DFT results

TiVO4 (Cm); DFT-r2SCAN; mean interatomic distance between vanadium and its 5 nearest neighbouring atoms 1.905 Å
wurtzite CdTe, (11-20) surface plane, 11.5 Å film; DFT-PBEsol; IP 5.3 eV [experimental value: CdTe (F-43m): ionisation energy 5.72 eV]